First-principles data

We ran r²SCAN on rhombohedral AuSn2Sb (space group R-3m) and found that its ΔEf is -0.03 eV atom⁻¹.
We ran PET-OMat-S (machine-learned potential) on hexagonal LaPdIn (space group P-62m) and found that its ΔEf is -0.82 eV atom⁻¹.
We ran r²SCAN on rhombohedral Mg2NiPdO6 (space group R3) and found that its ΔEf is -1.66 eV atom⁻¹.
We ran r²SCAN on FeCo5Ni12 (space group Cmmm) and found that its ΔEf is -0.04 eV atom⁻¹.